Calculated properties

HfO₂/SiO₂ gate stack on Si(001), O atom (bonded to 3 Hf at 2.04 to 2.10 Å; 2.5 Å from the defect's centre; 3.3 Å into the amorphous HfO2 from the SiO2/HfO2 interface nearest the channel's upper face) at an O vacancy (charge 0; 1.1 Å into the amorphous HfO2 from the SiO2/HfO2 interface nearest the channel's upper face) in a stack; PBEsol ΔSCF on HSE06 geometries (remark: atoms' shifts narrowly missed their lab check; one small model of the interface; a final state kept from drawing electrons into an empty level; includes this model's interface dipole); shift in the oxygen 1s binding energy from its average in the interior of the amorphous SiO₂ on the channel's upper face in the structure without the defect: -1.50 eV; O 1s shift, initial-state part, relative to the mean line inside the defect-free amorphous SiO₂ on the upper face of the channel: -0.15 eV; final-state (core-hole screening) term of the O 1s binding-energy shift relative to the average line in the amorphous SiO₂ on the channel's top face without the defect: -1.35 eV
NiAl [Pm-3m], Ir diffusing by the vacancy mechanism, Ir on an Al site next to an Al vacancy, the lowest-energy complex having Ir shifted to Ni's site, μ limits set by elemental references or spontaneous vacancies, other phases excluded; PBEsol on r2SCAN geometries (remark: the same calculation in r2SCAN missed its lab check; a lower, disordered structure isn't counted; an upper bound; diffusion in real samples may be far faster); diffusion activation energy at the equilibrium vacancy concentration under Ni-rich conditions: 2.77 eV; diffusion activation energy at the equilibrium vacancy concentration under Al-rich conditions: 3.88 eV
gaseous CuBr, name: copper monobromide; binary-encounter-Bethe (BEB) theory on G0W0 levels//ωB97X-D3(BJ) (remark: not checked against measurements); total electron-impact ionization cross section at 10 eV: 0.0919 Å²; total electron-impact ionization cross section at 12 eV: 0.651 Å²; total electron-impact ionization cross section at 15 eV: 1.73 Å²; total electron-impact ionization cross section at 20 eV: 3.18 Å²; total electron-impact ionization cross section at 30 eV: 5.15 Å²; total electron-impact ionization cross section at 50 eV: 6.93 Å²
reaction of HF with SiH₂(GeH₃)–OH (model compound for SiGe) that cleaves the Si–O linkage in aqueous solution, 3 additional explicit H₂O, etchant at 1 mol L⁻¹, associative reaction path; LC-ωPBE-D3(BJ)/SMD//B3LYP-D4 (remark: this method missed its lab check); Gibbs free energy of activation ΔG‡ at 25 °C for the greatest climb from the reactants or any previously reached minimum: 57.4 kJ mol⁻¹; log10 of the Eyring rate constant per bond (s⁻¹) at 25 °C and 1 M etchant: 2.7
reaction Ir(EtCp)(chd)* → Ir(EtCp)* + chd* on Ir(211) precovered with 1.6 (EtCp) per nm², 1.82 nm² cell, chd: 1,3-cyclohexadiene; rev-vdW-DF2 (remark: this method missed its lab check on clean surfaces' barriers; an adsorbate's ring lies on the surface, and has nearly left its metal); energy barrier for the surface reaction from the adsorbed initial state: 0.82 eV
wurtzite GaN [P63mc], Os on Ga's site, charge +3, spin 1, about C3v symmetry, nucleus: Ga with 4 N at 1.92 to 2.08 Å, 3.29 Å from the atom with the most spin, mean of 3 alike; r2SCAN on HSE06 geometries; ⁶⁹Ga nuclear quadrupole coupling eQV_zz/h: 41.3 MHz; Voronoi spin population of the atom: 0.013 electrons
clean Ru(10-10), recoil ejection of Ru from the surface, 17.2 eV recoil of the topmost Ru atom (8 Ru-Ru bonds to the surface) at 50° to the outward normal, random open azimuth, 0.92 nm² supercell, 0 K, one trajectory; r2SCAN molecular dynamics; atomic-sphere-projected spin magnetic moment of the ruthenium at 14.08 fs into the trajectory: 1.16 μ_B; atomic-sphere-projected spin magnetic moment of the ruthenium at 29.16 fs into the trajectory: 1.74 μ_B; atomic-sphere-projected spin magnetic moment of the ruthenium at 42.95 fs into the trajectory: 2.37 μ_B; atomic-sphere-projected spin magnetic moment of the ruthenium at 58.91 fs into the trajectory: 2.70 μ_B; atomic-sphere-projected spin magnetic moment of the ruthenium at 77.38 fs into the trajectory: 2.89 μ_B; atomic-sphere-projected spin magnetic moment of the ruthenium at 100.45 fs into the trajectory: 3.02 μ_B
a-InGaZnO₄ at a low density of 5.24 g/cm³, In atom (bonded to 5 O; 2.75 Å from the defect) at an O vacancy with one H 2.6 Å away (charge -1; as H on metal; the missing O was bonded to 2 In and 2 Zn; the metals nearest to the vacant site are In at 1.6 Å, In at 2.0 Å, Zn at 2.2 Å, Zn at 2.3 Å and Ga at 3.4 Å); HSE06 on r2SCAN geometries (remark: such values missed their lab check, which had only other elements; a learned potential made the glass; metals trap two of the electrons, and in HSE06 such forms are almost never as stable as charge +1); C_Q(¹¹⁵In): 261 MHz
the reaction SiH4* → SiH3* + H* on Si-terminated tetragonal MoSi2(112) precovered with 9.7 CO per nm², 1.24 nm² cell; harmonic transition-state theory on RPBE//rev-vdW-DF2 (remark: the surface itself rearranges; an adsorbed state may be short-lived; the layer has a lower arrangement that the search missed; may include a further rebuilding of the surface; the reactant is unbound in this method, so this means little); base-10 logarithm of the forward reaction rate constant in s⁻¹ at 200 °C: -18.1; base-10 logarithm of the forward reaction rate constant in s⁻¹ at 300 °C: -12.9; base-10 logarithm of the forward reaction rate constant in s⁻¹ at 400 °C: -9.2
silicon monovacancy near the interface of HfO₂ with the (001) face of silicon, 1.6 Å into the Si from interface 2, the lower (001) face of Si against HfO2, at a site bonded to 4 Si; HSE06 (remark: one site in one model; a nearby site is lower; a lower state of another sort isn't counted; includes a wider rearrangement of the stack; not converged with the cell's size; a charge may be bound only by the small cell; this method missed its lab check); U_eff (q = -1): 0.65 eV
tetragonal GeO₂, F substitutional on O next to an O vacancy defect (F_O–Vac_O), charge 0, spin 1/2, about C2v symmetry, nucleus: O with 3 Ge at 1.88 to 1.89 Å, 4.37 Å from the atom with the most spin, mean of 4 alike; HSE06; ¹⁷O isotropic hyperfine coupling constant: -7.74 MHz; anisotropic ¹⁷O hyperfine coupling constant b (A∥ = a + 2b): -0.82 MHz; ¹⁷O quadrupole coupling constant: 7.83 MHz; quadrupole asymmetry parameter: 0.06; Voronoi spin population of the atom: 0.005 electrons; l = 0 projected spin population in the atom's PAW sphere: 0.001 electrons
La_Hf at the (101) twin boundary in monoclinic HfO₂, charge state -1, one solute atom per 0.82 nm²; r2SCAN (remark: not checked against measurements; no finite-size charge correction); minimum segregation energy over all sites, relative to a substitutional site in bulk HfO₂ (negative if bound): -0.83 eV
the third intermediate in the aqueous cleavage of the Si-O bond of Si(OH)3-OH by H3PO4, 4 further explicit waters, etchant at 1 mol/L, associative path; at this point: adduct; B3LYP-D4/C-PCM; distance between the central Si and the leaving O: 2.057 Å
O-doped 2H-MoS₂ (P63/mmc, 6.25% of S sites substituted, 2.3×10²¹ cm⁻³), bulk layered material, ordered neutral dopants, lattice constants fixed at pristine r2SCAN+rVV10 values, SOC neglected; TASK on r2SCAN+rVV10 geometries (remark: not checked against measurements); energy of the conduction valley at K relative to the valley between Γ and K (undoped host): -0.071 eV; change on doping in the energy of the conduction valley at K relative to the valley between Γ and K: -0.199 eV
AlI* → Al* + I* on Al-terminated Ni₂Al₃(10-11); rev-vdW-DF2; Al–I distance in the transition state, breaking bond: 3.04 Å; abs(ν_imag) at the TS, rigid slab: 24 cm^-1; net Bader charge on the adsorbate in the activated complex: -0.49 e; zero-point energy contribution to the forward activation barrier: -0.01 eV
H at the grain boundary of a Σ3 (112)[1-10] symmetric tilt bicrystal of fcc Al, interstitial, 2.56 solute atoms/nm²; r2SCAN + Landauer transport (remark: this method missed its lab check on pure metals' clean boundaries; may not be converged); ΔRA relative to the clean boundary: 0.057 fΩ m²; specific resistance: 0.396 fΩ m²; mean reflection coefficient for electrons: 35.9 %; area-normalised Landauer conductance, G/A: 0.9068 ×10¹⁵ S/m²
Si₃N₄/GaN (polar faces), N atom (bonded to 1 Si at 1.94 Å and 3 Ga at 1.98 to 2.12 Å; 1.9 Å from the defect's centre; 0.6 Å into the GaN from the interface at the N face (000-1) of GaN) at a Si dangling bond (backed by three N) (charge +1; 0.6 Å into the amorphous Si3N4 from the interface at the N face (000-1) of GaN) in a stack; HSE06 ΔSCF (remark: atoms' shifts narrowly missed their lab check; one small model of the interface); N 1s BE shift vs. the same atom without the defect: 1.84 eV
wurtzite AlN, Fe substitutional on Al (Fe_Al), net spin moment: 5 μB for charge 0, 4 μB for charge -1; DD-r2SCAN (remark: such values missed their lab check); ΔE_rel at q = 0, initial geometry q = -1: 0.74 eV; mean number of phonons emitted (Huang–Rhys factor) on relaxing in charge state 0 from the charge -1 geometry: 8.1; effective phonon energy ħΩ in charge state 0, along the 0/-1 configuration coordinate: 85 meV; ΔE_rel at q = -1, initial geometry q = 0: 0.72 eV; mean number of phonons emitted (Huang–Rhys factor) on relaxing in charge state -1 from the charge 0 geometry: 8.3; effective phonon energy ħΩ in charge state -1, along the 0/-1 configuration coordinate: 80 meV
amorphous Ga-Zn oxide (Ga:Zn = 1:5), Zn atom (bonded to 4 O; 3.28 Å from the defect) at interstitial H (charge +1; as a hydroxyl; nearest metals Zn at 2.3 Å, Zn at 2.4 Å, Zn at 2.4 Å, Ga at 2.6 Å and Zn at 3.1 Å); LAK on r2SCAN geometries (remark: such values missed their lab check; a learned potential made the glass; includes a lasting rearrangement of the glass); zinc-67 quadrupolar coupling C_Q: -6.0 MHz
Mo₃Al [Pm-3n], Y substitutional on Al (Y_Al); optB86b-vdW on r2SCAN geometries (remark: not checked against measurements); defect formation energy of dissolved Y, chemical potentials fixed by bulk Y and bulk Al: 3.50 eV
amorphous oxide of In and Ga in the atomic ratio 1:2, O atom (bonded to 1 In and 2 Ga at 1.85 to 2.10 Å) (the lower in coupling of 2 such), defect-free, melt-quenched sample 7; LAK on r2SCAN geometries (remark: such values missed their lab check; a learned potential made the glass); ¹⁷O QCC (C_Q): 4.89 MHz
low quartz (SiO₂), F substitutional on O next to a Zr substitutional on Si (F_O–Zr_Si), ground-state configuration in each charge state; HSE06 (remark: not checked against measurements); relaxation volume of the defect with charge +1, electron chemical potential at the VBM: 8.7 Å³; relaxation volume in charge state +1 with the Fermi level at the conduction band minimum: 25.5 Å³; gradient of formation energy against tensile biaxial strain, (001) plane, charge +1, p-type limit (EF at VBM): -34 meV/%; minimum ∂E_form/∂ε over orientations, uniaxial tension along [100] with lateral relaxation, charge state +1, Fermi level at Ev: -57 meV/%; max. dE_f/dε over orientations (uniaxial stress ∥ [100], tensile ε > 0, q = +1, EF = E_VBM): 35 meV/%
*Si₂H₆ → *SiH₃SiH₂ + *H on Mo(321) predosed with fluorine to 10.8 atoms nm⁻², surface cell area 1.11 nm²; harmonic transition-state theory on RPBE//rev-vdW-DF2 (remark: an adsorbate has partly split; an adsorbed state may be short-lived; it may split as it lands; the saddle is mainly another motion than the bond's breaking; the reactant is unbound in this method, so this means little); base-10 logarithm of the forward reaction rate constant in s⁻¹ at 200 °C: 12.7; base-10 logarithm of the forward reaction rate constant in s⁻¹ at 300 °C: 12.8; base-10 logarithm of the forward reaction rate constant in s⁻¹ at 400 °C: 12.9
Si-terminated CoSi₂(111)/Si-terminated 3C-SiC(111) coincidence interface with Al on the Co site, one solute per 1.10 nm² of interface, lattice-matched at 9:13 surface cells with a 13.9° twist, mismatch strain of 1.5% and 1.5% taken up by SiC; RPBE (remark: not checked against measurements; an idealized interface, with no sites tried inside the SiC); minimum segregation energy over all sites, relative to a substitutional site in bulk CoSi₂ (negative if bound): -0.87 eV
hydroxylated monoclinic ZrO2(-111), with 4.5 bridging OH per nm², surface O atom (bonded to 3 Zr, and to Hf of the adsorbate; 0.8 Å below the adsorbate-free surface's top heavy atom) beside intact adsorbed Hf(NEtMe)4, coverage 0.75 per nm²; PBEsol ΔSCF on r2SCAN+rVV10 geometries (remark: its lab check passed, but had no case like this; at best metastable, as a reacted form is lower; a bond of the surface opens); O 1s binding energy (referenced to the vacuum level of the adsorbate-free surface, calibrated to one measured line): 534.52 eV; ΔBE(O 1s) vs. the substrate peak: -0.31 eV
TaN [P-62m], P trapped at a vacancy of N, P next to 5 Ta and 2 N, including the vacancy's formation, P taken from P2 gas, removed N referred to the pure element; RPBE on rescaled r2SCAN geometries (remark: not checked against measurements); heat of solution without zero-point correction: 2.97 eV; zero-point-corrected dissolution energy (zero-point term from r²SCAN): 3.04 eV
bulk ZrF4 [C2/c], etch reaction ZrF4(s) + Hacnac(g) → ZrF3(acnac)(g) + HF(g) (acnac = 4-iminopent-2-en-2-olate); r2SCAN+rVV10; overall reaction energy per removed atom: 2.43 eV
amorphous oxide of In and Ga in the atomic ratio 1:5, O atom (bonded to 1 In and 3 Ga; to 3 Ga without the defect; 2.55 Å from the defect) at an O vacancy holding two H (charge 0; as two H on metals; the missing O was bonded to 1 In and 2 Ga; nearest metals Ga at 2.0 Å, In at 2.0 Å, Ga at 2.4 Å, Ga at 3.0 Å and Ga at 3.2 Å); LAK on r2SCAN geometries (remark: such values missed their lab check; a learned potential made the glass); ¹⁷O QCC (C_Q): 1.74 MHz
bare TiN(100), one impact of a neutral 15 eV Ar atom, incident along the normal, on a line that passes 1.08 Å from N at the top and 1.12 Å from Ti 0.2 Å below the top, slab at 0 K, depths below the host's highest atom, negative above it; r2SCAN molecular dynamics (remark: one trajectory, not a mean); projectile's kinetic energy 61.5 fs into the simulation: 1.22 eV; projectile's kinetic energy 81.2 fs into the simulation: 2.93 eV; projectile's kinetic energy 98 fs into the simulation: 3.79 eV; projectile's kinetic energy 112 fs into the simulation: 3.97 eV; projectile's kinetic energy 126.1 fs into the simulation: 4.00 eV; projectile's kinetic energy 140.1 fs into the simulation: 3.98 eV
MgO [Fm-3m], Li substitutional on Mg next to a Li substitutional on Mg (Li_Mg–Li_Mg), ground-state configuration in each charge state; HSEsol (remark: not checked against measurements); acceptor ionization energy (−/0): 0.54 eV; pressure coefficient of ε(0/-1) − EV: -2 meV/GPa; pressure coefficient of EC − ε(0/-1): 66 meV/GPa
LaAlO₃ with an amorphous structure, one H2O molecule, at the limiting aperture of a single model cell, centered 1.14 Å from the closest atom of the undeformed glass, with a nearest contact of 1.40 Å from diffusant H to network O; transition-state theory on r2SCAN+rVV10 (remark: not checked against measurements; a learned potential made the glass; bonds of the glass change; for the intact gas, which may also react with the glass; the gas reacts beyond the saddle; one of the path's saddles is unconfirmed, so the barrier may be too low; a lower path may be missing; uncertain by an order of magnitude or more; a real film may be far more permeable); decadic logarithm of the gas permeability coefficient in mol·m⁻¹·s⁻¹·Pa⁻¹ for that cell at infinite dilution and 200 °C: -33.2; decadic logarithm of the gas permeability coefficient in mol·m⁻¹·s⁻¹·Pa⁻¹ for that cell at infinite dilution and 400 °C: -28.3
oxidation of the Zn–Te bond in the ZnTe cluster model Zn(OH)(H₂O)₂-TeH by Br₂ in aqueous solution, 3 additional explicit water molecules, 1 M etchant, stepwise oxidation; LC-ωPBE-D3(BJ)/SMD//B3LYP-D4 (remark: this method missed its lab check; no saddle was found, so a constrained structure stands in for it; in ωB97M-V/SMD it lies below a neighboring minimum, so is no barrier from that side; includes the metal's uptake of water; the metal may hold too few waters); G_rel of the second TS (Br–Br bond rupture, 25 °C, zero at the isolated reactants): -93.0 kJ mol⁻¹; ΔG‡ for Te-Br bond formation via TS3 measured from the separated reactants at 25 °C: -125.0 kJ mol⁻¹